First-principles data

We ran LDA on the neutral H_i defect in tetragonal Na2K2SSe in P4mm (cell size N_atoms = 24) and found that its total spin magnetic moment of the cell is 1 μB and its largest single-site spin moment (m_max) is 0.341 μB.

When URhSn in P-62m is calculated with PBEsol, the V/N is 20 Å^3/atom.